Simulation summary

thermal ALD of CoSi2 on Si-terminated CoSi2(111) from Co2(CO)8, then SiH3N(CH3)2, doses: 10 Pa for 2 s then 100 Pa for 10 s, with 5 s purges by a mean-field microkinetic model on rev-vdW-DF2 (worse than guessing on published processes) (remark: this model missed its lab check; growth from the precursor alone may be false; the model has no sink for the precursor's carbon, so any that stays limits growth; saturation is unsure, as dense layers rebuild the surface; unlimited, CVD-like growth from an endless supply of gas, with solid C favoured) → net Co loading per cycle at T = 400 °C 46 atoms/nm², net Si loading per cycle at T = 400 °C 92 atoms/nm²